{"compound": "tetragonal ScMg4Ag", "space_group": "P4/mmm", "method": "DFT (r2SCAN)", "net magnetic moment [μB per atom]": 0.00}
{"compound": "La2BiSb4", "space_group": "P-4m2", "method": "r2SCAN+rVV10", "mean interband ε2 from 800 to 2500 nm": 31}
{"compound": "monoclinic Y2AgIn2", "space_group": "C2/m", "method": "DFT (r2SCAN)", "permittivity at 633 nm (ε1)": -2.2, "permittivity at 633 nm (ε2)": 11}
{"compound": "Zn3Al2", "space_group": "R-3m", "method": "DFT (r2SCAN)", "mean Bader charge (Zn) [e]": -0.38, "mean Bader charge (Al) [e]": 0.57}
{"compound": "cubic RhZn3Ga", "space_group": "P213", "method": "DFT (r2SCAN)", "remark": "metallic, and in good metals electrons carry most of the heat", "bulk over shear modulus": 2.68, "longitudinal sound speed [km/s]": 4.76, "transverse sound speed [km/s]": 2.38, "mean sound speed [km/s]": 2.67, "Debye temperature [K]": 328, "minimum lattice thermal conductivity [W/(m K)]": 0.90}
{"compound": "trigonal CePdF6", "space_group": "P-31c", "method": "DFT (r2SCAN)", "field gradient Vzz (F) [×10²¹ V/m²]": 8.41, "field gradient's asymmetry (F)": 0.17}
{"compound": "hexagonal V4ZnSnC2", "space_group": "P-6m2", "method": "DFT (r2SCAN)", "formation energy [eV per atom]": -0.38}
{"compound": "monoclinic C13H9N3O5", "space_group": "P21", "method": "r2SCAN+rVV10", "electron density of states mass [m_e]": 6.1, "effective density of conduction states at 300 K [per cm³]": 3.8e+20, "distance to the next conduction band [eV]": 0.00, "hole mass [m_e]": 20, "hole density of states mass [m_e]": 11, "effective density of valence states at 300 K [per cm³]": 9.7e+20}
{"compound": "cubic Ba4PuNb3O12", "space_group": "Im-3m", "method": "r2SCAN+U", "sizes of spin moments (with spin-orbit coupling, Pu) [μB]": 3.94}
{"compound": "Rb5InPb8", "space_group": "R-3m", "method": "DFT (r2SCAN)", "mean Bader charge (Rb) [e]": 0.73, "mean Bader charge (In) [e]": -0.05, "mean Bader charge (Pb) [e]": -0.45}
{"compound": "trigonal Y2ScPd3", "space_group": "P-3m1", "method": "DFT (r2SCAN)", "nearest neighbours (Sc–Pd) [Å]": 2.85, "nearest neighbours (Y–Pd) [Å]": 2.90}
{"compound": "monoclinic Sr2CaIrO6", "space_group": "P21/c", "method": "DFT (r2SCAN)", "net magnetic moment [μB per atom]": 0.00}
{"compound": "BaMg3Ag2", "space_group": "C2/m", "method": "DFT (r2SCAN)", "interband ε2 (3 eV)": 4.6, "interband ε2 (5 eV)": 2.1}
{"compound": "LiAmF4", "space_group": "I41/a", "method": "hybrid DFT (HSE06)", "calculated band gap [eV]": 3.90}
{"compound": "triclinic Ta5Nb4Au2", "space_group": "P-1", "method": "DFT (r2SCAN)", "mean Bader charge (Ta) [e]": 0.21, "mean Bader charge (Nb) [e]": 0.36, "mean Bader charge (Au) [e]": -1.23}
{"compound": "tetragonal CaScCr2O8", "space_group": "I-4m2", "method": "r2SCAN+U", "magnetisation [T]": 0.078, "spin polarisation at Fermi level [%]": 100}